Computed values

cubic AlP by GFN1-xTB (tight binding) => longitudinal speed of sound in a polycrystal 7.166 km/s, transverse speed of sound in a polycrystal 4.050 km/s, elastic Debye temperature 482.2 K [experimental value: Debye temperature 687 K (300 K)]
NaCl-type NaBr by MACE-MPA-0 (machine-learned potential) => longitudinal speed of sound in a polycrystal 3.306 km/s, transverse speed of sound in a polycrystal 1.916 km/s, elastic Debye temperature 209.5 K [experimental value: longitudinal speed of sound 3.33 km/s (rock salt, 300 K, Hill average of single-crystal elastic constants, ultrasonic pulse), transverse speed of sound 1.912 km/s (rock salt, 300 K, Hill average of single-crystal elastic constants, ultrasonic pulse), Debye temperature 224 K (NaCl structure, 298 K, from elastic constants)]
Ga2AlNP2 (space group Cm, No. 8) by DFT-PBE => longitudinal speed of sound in a polycrystal 6.720 km/s, transverse speed of sound in a polycrystal 3.902 km/s, elastic Debye temperature 498.5 K
Ga6Al5InAs3Sb9 (space group Cm, No. 8) by PET-OMat-S (machine-learned potential) => longitudinal speed of sound in a polycrystal 4.266 km/s, transverse speed of sound in a polycrystal 2.468 km/s, elastic Debye temperature 265.8 K
SnGeSi10 (space group Pm, No. 6) by DFT-PBEsol => longitudinal speed of sound in a polycrystal 7.207 km/s, transverse speed of sound in a polycrystal 4.246 km/s, elastic Debye temperature 505.1 K
galena (PbS) (space group Fm-3m) by DFT (LDA) => longitudinal speed of sound in a polycrystal 3.728 km/s, transverse speed of sound in a polycrystal 2.071 km/s, elastic Debye temperature 234.5 K [experimental value: longitudinal speed of sound 3460 m/s (NaCl type), transverse speed of sound 1900 m/s (300 K, ultrasonic pulse-echo), Debye temperature 229 K (rock salt, 300 K)]
In5GaAl2P8 (space group Fmm2, No. 42) by SevenNet-l3i5 (machine-learned potential) => longitudinal speed of sound in a polycrystal 5.315 km/s, transverse speed of sound in a polycrystal 3.062 km/s, elastic Debye temperature 349.5 K
Al2InGaSb4 (space group P-42m, No. 111) by PET-OMat-S (machine-learned potential) => longitudinal speed of sound in a polycrystal 4.079 km/s, transverse speed of sound in a polycrystal 2.301 km/s, elastic Debye temperature 240.8 K
zinc-blende GaP by PBE+D3(BJ) => longitudinal speed of sound in a polycrystal 6.149 km/s, transverse speed of sound in a polycrystal 3.523 km/s, elastic Debye temperature 424.7 K [experimental value: longitudinal speed of sound 6.32 km/s (298 K), transverse speed of sound 3.75 km/s, Debye temperature 456 K (zincblende)]
Th4O4Se3S (space group I4mm, No. 107) by DFT-PBEsol => longitudinal speed of sound in a polycrystal 4.828 km/s, transverse speed of sound in a polycrystal 2.640 km/s, elastic Debye temperature 332.6 K
Ga2BAl3N6 (space group P31m, No. 157) by PET-MAD-S 1.6 (machine-learned potential) => longitudinal speed of sound in a polycrystal 9.391 km/s, transverse speed of sound in a polycrystal 5.585 km/s, elastic Debye temperature 859.4 K
AlBSbP (space group I212121, No. 24) by MACE-MPA-0 (machine-learned potential) => longitudinal speed of sound in a polycrystal 5.416 km/s, transverse speed of sound in a polycrystal 2.719 km/s, elastic Debye temperature 337.6 K